Calculated properties

Calculations on Ag1 In4 in I4/mmm with r²SCAN yield a formation energy of 0.0 eV per atom.

Calculations on F1 H3 N4 Zn8 in C222 with GGA-PBEsol (remark: doubtful: it relaxed to a cell whose proportions differ from the given one's by over 8%) yield a formation energy of -0.1 eV per atom.

Calculations on As1 Ga1 O4 in C2221 with GGA-PBEsol yield a formation energy of -1.5 eV per atom. In experiments on As1 Ga1 O4 (P3121), the formation enthalpy is -240.6 kcal/mol (298 K).

With LDA, we obtain for Ag2 As1 S4 Tl1 in I222 a formation energy of -0.2 eV per atom.

Calculations on Al10 Co1 Ni3 Ti2 in Amm2 with r²SCAN yield a formation energy of -0.6 eV per atom.

With r²SCAN, we obtain for B1 C1 Nb4 in Fdd2 a formation energy of -0.5 eV per atom.

Calculations on Ti3Al in P63/mmc with PET-MAD-S 1.6 (machine-learned potential) yield a formation energy of -0.3 eV per atom. In experiments on it, the formation enthalpy is -101.2 kJ/mol (from fcc Al and alpha-Ti).

With GGA-PBEsol, we obtain for Ag2 Ga2 Se3 Te1 in Fmm2 a formation energy of -0.3 eV per atom.

Calculations on As1 Ca1 Pt1 in P-6m2 with HSE (remark: doubtful: it includes the strain energy of another functional's geometry) yield a formation energy of -1.1 eV per atom.

Calculations on Cd1 Mg4 O5 in I-4 with GGA-PBEsol yield a formation energy of -2.3 eV per atom.

Calculations on Ag1 La1 O8 W2 in I-4 with GGA-PBEsol yield a formation energy of -2.3 eV per atom.

With GGA-PBEsol, we obtain for Fe2Co2Ge in R-3m a formation energy of -0.1 eV per atom.

Calculations on As1 Sc2 Se1 in R-3m with r²SCAN yield a formation energy of -1.8 eV per atom.

With PET-OMat-S+D3(BJ) (machine-learned potential), we obtain for Cd4AsSe2I in I-42m a formation energy of -0.4 eV per atom.

Calculations on Cd1 Mg1 O4 Zn2 in Pmmm with RPA@r²SCAN (remark: doubtful: it includes the strain energy of another functional's geometry) yield a formation energy of -1.9 eV per atom.

Calculations on Fe5 Ge1 in P-3m1 with r²SCAN (remark: doubtful) yield a formation energy of -0.1 eV per atom.

With GGA-PBEsol, we obtain for Br1 Cl1 O8 Sb4 Y2 in I4/mmm a formation energy of -2.1 eV per atom.

Calculations on TaNbRu3Co3 in P-4m2 with LDA (remark: doubtful: it includes the strain energy of another functional's geometry) yield a formation energy of -0.2 eV per atom.

Calculations on Al1 C1 Co2 Ru1 in P4/mmm with HSE (remark: doubtful: it includes the strain energy of another functional's geometry) yield a formation energy of -0.2 eV per atom.

Calculations on Ca1 Ga3 Ir1 in I4mm with GGA-PBEsol yield a formation energy of -0.5 eV per atom.

Calculations on Al2 Mg2 S2 Se3 in P-3m1 with rVV10 yield a formation energy of -1.2 eV per atom.

Calculations on Fe4 S4 Se1 Te3 in Cm with r²SCAN yield a formation energy of -0.2 eV per atom.

With HSE, we obtain for Al2 Co1 Ru7 Ti6 in C2 a formation energy of -1.0 eV per atom.

Calculations on LaRhP in I41md with r²SCAN+SOC yield a formation energy of -1.4 eV per atom.